Calculated properties

compound; symmetry; system; method; remark; calculated energy gap [eV]; experimental value
cubic MgScIr₄; F4̄3m, cubic; -; r2SCAN+SOC; -; 0.00; -
tetragonal ordered FrNa₀.₅Li₀.₅S; P4̄m2, tetragonal; -; DFT (LDA); -; 2.07; -
C14H12Br4; P-1; at 1.5 GPa; HSE06+D3; -; 3.14; -
orthorhombic Mn₂Fe₅Pd; Imm2, orthorhombic; -; DFT-HSE06; not the ground state; 0.00; -
monoclinic Sr₂Bi₂O₇; C2/m, monoclinic; -; DFT-r2SCAN; -; 1.44; -
orthorhombic Ni₃Cu₃Ga₂; Pmmm, orthorhombic; (010) plane strained biaxially by -1.5%; DFT-HSE06; -; 0.00; -
orthorhombic Pb₂ZnS₂Se; Cmc2₁, orthorhombic; -1.5% (001) biaxial strain, out-of-plane dimension fixed; WC; -; 0.77; -
tetragonal carbon diselenide; P4₂/mnm, tetragonal; -; HSE06+D3; doubtful: it relaxed to a cell whose proportions differ from the given one's by over 8%; 3.26; -
cubic NbRuFeIn; F4̄3m, cubic; (001) plane strained biaxially by +1.5%; DFT-HSE06; -; 0.86; -
tetragonal MnFe₂Ni; P4/mmm, tetragonal; +1.6% (001) biaxial strain, out-of-plane dimension fixed; HSE12s; -; 0.00; -
hexagonal W₄GeC₂As; P6̄m2, hexagonal; -; DFT-HSE06; -; 0.00; -
rhombohedral Na₄HgP₂; R3̄m, rhombohedral; under uniaxial strain of +1.5% in the [0001] direction; GW (G0W0 from PBE); -; 1.80; -
CrWPt6; P-6m2; -; DFT (LDA); -; 0.00; -
NbPd2Al; P4/mmm; -; DFT-HSE06; -; 0.00; -
n-butane (C₄H₁₀); -; (001) plane strained biaxially by -1.2%; r2SCAN+D3(BJ); -; 7.60; -
rhombohedral W₆Ni₇; R3̄m, rhombohedral; (0001) plane strained biaxially by +1.5%; r2SCAN-L; -; 0.00; -
orthorhombic Sr₂Cu₃O₅; Cmmm, orthorhombic; +2% (010) biaxial strain, out-of-plane dimension fixed; DFT-HSE06; -; 0.00; -
hexagonal PtNi₁₅; P6̄m2, hexagonal; -; DFT-HSE06; -; 0.00; -
tetragonal Mn₈Sn; I4/mmm, tetragonal; -; DFT-HSE06; -; 0.00; -
GeSb2S4; R3m; -; DFT (LDA); doubtful: the gap is so narrow that the bands may be crossed or inverted; 0.11; -
HfTa2CrC4; C2/m; -; DFT-HSE06; -; 0.00; -
trigonal dimolybdenum boride; P3̄1m, trigonal; -; PBEsol+DMFT; -; 0.00; Mo2B (I4/mcm): band gap 0 eV (a metal, no gap)
Y3CoAl3Si2; P-62m; +1.5% shear strain between [0001] and [1-100]; DFT-PBEsol; -; 0.00; -
trigonal Ta₄Mo₂C₃; P3m1, trigonal; -; TASK; -; 0.00; -